a NaReF₆(001) slab (space group #225) (8.4 Å thick layer) was studied in HSE (remark: doubtful: differences from other cells or methods may come from unequal k-meshes, smearings or other settings), where its EA equals 5.71 eV.

Within DFT-LDA, the (010) surface of PbSnSSe (space group P21/m) (4.2 Å film) is found to have an EA of 3.74 eV.

Within optB86b-vdW, a sheet of Hf2ZrS3Se3 (space group P31m) (1 layer) is found to have an EA of 5.18 eV.

Within HSE, a (10-10) film of Na3Ba3As2Bi (about 7 Å thick (on the ordered crystal's own axes), with Sr for the outermost Ba) is found to have an EA of 2.31 eV.

Within r²SCAN+D3(BJ)-ATM, a KAuS₃(001) slab (space group #15) (6.9 Å thick layer) is found to have an EA of 2.80 eV.

a SrBeSbH(11-20) slab (space group #156) (8.4 Å thick layer) was studied in HISS+SOC, where its EA equals 2.82 eV.

Within HSE, a Pb₃Sn₂SeTe₄(110) slab (space group #139) (9.5 Å thick layer) is found to have an EA of 3.66 eV.

Within N12, a Ba₂GeO₂S₂(010) slab (space group #11) (6.1 Å thick layer) is found to have an EA of 1.85 eV.

Within GGA-PBEsol, a CaV₃O₈(110) slab (space group #12) (9.3 Å thick layer) is found to have an EA of 4.70 eV.

Within AM05, an ordered In₀.₅Ga₀.₅S₀.₂₅Te₀.₇₅(11-20) slab (space group #160) (4.1 Å thick layer) is found to have an EA of 4.43 eV.

Within HSE, a vacancy-ordered double perovskite Rb₂PdI₆(111) slab (12.8 Å thick layer) is found to have an EA of 5.24 eV.

Within HISS, an ordered Mg₀.₅Cd₀.₅S₀.₂₅Te₀.₇₅(010) slab (space group #8) (6.7 Å thick layer) is found to have an EA of 3.23 eV.

A freestanding sheet of HfSn₂S₂Se₄ was studied in r²SCAN+D3(BJ), where its EA equals 5.52 eV.

A sheet of MgGe2I6 (space group C2/m) (1 layer) was studied in rVV10, where its EA equals 3.69 eV.

Within BEEF-vdW, a BaN₃Cl(010) slab (space group #11) (6.7 Å thick layer) is found to have an EA of 1.95 eV.

The (110) surface of β-PtO2 (space group Pnnm) (6.4 Å film) was studied in r²SCAN, where its EA equals 6.78 eV.

Within GGA-PBEsol, a GaSiO₃(11-20) slab (space group #162) (4.7 Å thick layer) (remark: doubtful: the cells may differ in a second way, such as a distortion that only some of them made, so their differences needn't come from the stated change) is found to have an EA of 3.89 eV.

a Pb₂SnSSe₂(100) slab (space group #44) (8.4 Å thick layer) was studied in r²SCAN, where its EA equals 3.40 eV.

Within GGA-PBEsol, the (100) surface of CdSbP (space group C2) (4.4 Å film) is found to have an EA of 3.60 eV.

Within r²SCAN, a (111) slab of diamond (C) (6.2-Å-thick slab passivated with hydrogen) is found to have an EA of 0.53 eV.

Within N12-SX, a HgZn₂S₃(100) slab (space group #44) (7.8 Å thick layer) is found to have an EA of 3.63 eV.

Within GGA-PBEsol, a (0001)-oriented film of Ge₃N₄ (approx. thickness 8 Å, P instead of the outermost N) is found to have an EA of 4.79 eV.

Within HISS, the (010) surface of Pb2HgS2I2 (space group C2/m) (8.9 Å film) is found to have an EA of 3.18 eV.

Within HSE, the (010) surface of Rh2S3 (space group Pbcn) (8.9 Å film) is found to have an EA of 5.47 eV.